DFT results

o-hafnium dioxide in Pca21, #29, yttrium-for-hafnium substitution complexed with a zirconium-for-hafnium substitution (YHf–ZrHf), spin-1/2 center with charge 0 and roughly C1 symmetry by r2SCAN on HSE06 geometries (remark: the electron may be partly the host's own) -> sum of Hf atomic spin populations -0.04 electrons, sum of O atomic spin populations 1.04 electrons, sum of Y atomic spin populations 0.00 electrons, sum of Zr atomic spin populations 0.00 electrons